Computed values

Calculations on a free-standing (001) film of 6 cation layers cut from tetragonal (P42/nmc) Hf0.5Zr0.5O2 (indexed on a 3.6 × 3.6 × 5.2 Å cell, Hf and Zr in alternate planes, with 2 HF taken up on each face per 26 Å² cell) with HSE06 on r2SCAN+rVV10 geometries (remark: not checked against measurements; it may have no barrier to the lower form; sensitive to the arrangement of H; only metastable; the k-mesh can miss a band edge) yield an E_vac − E_VBM averaged over both surfaces of 8.43 eV, a mean electron affinity of the two faces of 2.71 eV and a calculated band gap E_g (counting any surface states) of 5.71 eV.
With scalar-relativistic CCSD(T), we obtain for an isolated neutral Mn–Pb atom pair (collision: head-on, energy: CM frame, electronic state: lowest found) (remark: not checked against measurements; lacks spin-orbit coupling, which matters here) a r_min(E = 1 eV) of 2.113 Å, a r_min(E = 3 eV) of 1.963 Å, a r_min(E = 10 eV) of 1.721 Å, a r_min(E = 30 eV) of 1.463 Å and a r_min(E = 100 eV) of 1.164 Å.
With ωB97X-D3(BJ), we obtain for the gas-phase reaction MoOF4 + Si(OH)(OSiH3)3 → Mo(OSi(OSiH3)3)(OH)F4 (second reactant: a molecular model of a lone silanol; surface modeled: silica) a net atomic charge of Mo in the product from Hirshfeld population analysis of 1.10 e.
Calculations on a full inhibitor layer of (dimethylamino)dimethyl(octyl)silane (bound by SiMe2(nOct)(NMe2) + H* → SiC10H23* + C2H7N) on OH-terminated amorphous SiO2 (4.1 OH nm⁻²) (grafting density 2.8 molecules/nm², 1.45 nm² simulation cell) with rev-vdW-DF2//r2SCAN+rVV10 (remark: r2SCAN+rVV10 missed its lab check on layers' densities and losses; one patch of a glass that a learned potential made; the slab has a lower form) yield a mean energy of reaction per molecule of -1.15 eV and a ΔE for re-adding the most weakly bound molecule to the layer of -1.30 eV.
With DFT (PBEsol), we obtain for wurtzite Al0.67Sc0.33N containing 8.33 at.% gallium relative to total cations (zero external stress, single Al28Sc16Ga4N48 SQS cell, concerted ferroelectric switching via layered hexagonal geometry) (remark: the same calculation in r2SCAN+rVV10 missed its lab check; real films switch at far lower fields) an intrinsic coercive field from the maximum slope of the switching path, forward of 10.0 MV/cm and a backward intrinsic coercive field (maximum-slope estimate from the switching path) of 10.2 MV/cm.
With ωB97M-V//r2SCAN+rVV10, we obtain for the reaction Al* + 3 F* + 2 Hacac(g) → Al vacancy + AlF(acac)2(g) + 2 HF(g) at a top Al atom (originally bonded to 5 F) on five-coordinate site of α-AlF3(01-12) (A = 1.92 nm² per surface cell) (remark: r2SCAN+rVV10 missed its lab check on which materials etch) an overall ΔE per removed atom of 4.28 eV.
With HSE06-D3//r2SCAN+rVV10, we obtain for Ta(NMe2)5 adsorbed on bare monoclinic HfO2(-111) (molecular adsorption, coverage 0.76 nm⁻²) (remark: not checked against measurements; partly dissociated, with a bond stretched by over 18%) an adsorption energy, defined as E(adsorbate/surface) − E(surface) − E(free adsorbate) of -2.80 eV.
Calculations on the unimolecular decomposition of Hf(O)H2(g) to Hf(O)H(g) and H(g) with B2GP-PLYP-D3(BJ)//ωB97X-D3(BJ) (remark: not checked against measurements) yield a bond dissociation energy at 0 K of 2.91 eV.
With r2SCAN+rVV10, we obtain for the reaction Si-CH3 + HCl → Si-Cl + CH4 of one molecule with one Si-CH3 bond in organosilicate glass (SiCOH) with two methyl groups to three Si (modelled as Si27C18O45H54) (at one 1.84 Å bond picked as typical, with the attacked Si bonded to 3 O and 1 C, and the leaving C to 3 H and 1 Si at angles of 111°, 111° and 111° to the bond, at the transition state) (remark: the glass is a bond-switching model) a Bader charge on the attacked Si atom of 3.17 e, a Bader charge on the leaving C atom of -0.55 e, a Bader charge q of the Cl from the incoming molecule of -0.67 e and a q_Bader(transferred H) of 0.17 e.
With rev-vdW-DF2, we obtain for the dissociation of adsorbed CHNH2 into adsorbed CHNH and H on Pt(111) a stretched N-H bond length in the TS geometry (bond breaking) of 1.49 Å, an imaginary frequency of the transition state (magnitude, rigid slab) of 1124 1/cm, a net Bader charge of the adsorbate at the transition state of 0.03 e and an E_ZPE(TS) − E_ZPE(IS) of -0.23 eV.
Calculations on Cl trapped at a vacancy in W (Im-3m) (Cl next to 9 W, including the vacancy's formation, Cl taken from Cl2 gas) with r2SCAN+rVV10 on rescaled r2SCAN geometries (remark: not checked against measurements) yield an E_sol (no ZPE) of 4.36 eV and a solution energy with zero-point vibrational energy (ZPVE) evaluated at the r2SCAN level of 4.38 eV.
With r2SCAN meta-GGA, we obtain for the 96 O atoms in amorphous InGaZnO4 of low density (4.75 g/cm³) (defect-free, quenched sample 5) (remark: not checked against measurements; a learned potential made the glass) an initial-state σ(ΔE_B) of O 1s across atoms of 0.35 eV, a lowest initial-state O 1s BE shift relative to the site average of -0.75 eV and a most positive initial-state O 1s chemical shift from the average binding energy of these oxygen atoms of 0.91 eV.
Calculations on the unimolecular decomposition of TiH2F2(g) to TiHF2(g) and H(g) with ωB97M-V//ωB97X-D3(BJ) (remark: not checked against measurements) yield a bond dissociation energy at 0 K of 2.33 eV.
With RPBE ΔSCF on r2SCAN+rVV10 geometries, we obtain for an O atom (bonded to C and Si, and to Si of the surface) of intact adsorbed SiMe3(OMe) on bare CoSi2(111) slab whose topmost trilayer is Si–Co–Si (surface coverage 0.91 nm⁻²) (remark: not checked against measurements) a core-level O 1s binding-energy shift (relative to O bonded to C and Si in gaseous SiMe3(OMe), after adding the adsorbate-free surface's work function) of 0.63 eV.
Calculations on the tetragonal (P42/nmc) phase of HfO2 doped with Y on 6.25% of cation sites, with 1.56% of the O sites vacant for charge compensation (epitaxially strained to the (111) plane of the polar phase at -1% biaxial strain, in its own lowest-energy orientation, single Hf30Y2O63 SQS) with r2SCAN+rVV10 (remark: not checked against measurements; the tetragonal cell is distorted, and is tetragonal only on average) yield a shortest lattice parameter of the pseudocubic cell of 5.075 Å, a b_pc (a_pc ≤ b_pc ≤ c_pc) of 5.081 Å and a maximum pseudocubic lattice parameter of 5.136 Å.
Calculations on a Zn atom (bonded to 4 O; 3.43 Å from the defect) at an O vacancy (charge 0; the missing O was bonded to 1 Ga and 2 Zn; nearest metals Ga at 1.5 Å, Zn at 1.7 Å, Zn at 1.7 Å, Zn at 3.4 Å and Zn at 3.4 Å) in non-crystalline In–Ga–Zn oxide with [In]:[Ga]:[Zn] = 1:1:4 with r2SCAN meta-GGA (remark: not checked against measurements; a learned potential made the glass; with the core hole its sign may differ) yield a Zn 1s binding energy shift without final-state effects, relative to the Zn average in the defect-free film of -0.05 eV and a ΔE_B(Zn 1s, initial state) with respect to the same site in the defect-free cell of 0.04 eV.